{"formula": "EI fragmentation OCH2CF3 + e⁻ → [HCHO]⁺ + CF3 + 2e⁻ (gas phase)", "case": "parent molecule: 2,2,2-trifluoroethoxyl radical", "xc": "CCSD(T)//ωB97X-D3(BJ)", "remark": "not checked against measurements", "thermodynamic energy threshold E_thr at 0 K [eV]": 11.62}
{"formula": "wurtzite GaN", "sg": "P6_3mc", "case": "F interstitial complexed with the Ga vacancy (F(i)–V(Ga)), charge +1, spin 3/2, about C3v symmetry, nucleus: Ga with 4 N at 1.94 to 1.95 Å, 3.46 Å from the atom with the most spin, mean of 3 alike", "xc": "PBEsol on HSE06 geometries", "remark": "a state with opposed spins is lower; the ground state is unsure; the isotropic part lacks core polarization", "⁶⁹Ga isotropic hyperfine coupling [MHz]": -3.91, "dipolar hyperfine coupling T(⁶⁹Ga) (A∥ = A_iso + 2T) [MHz]": 0.25}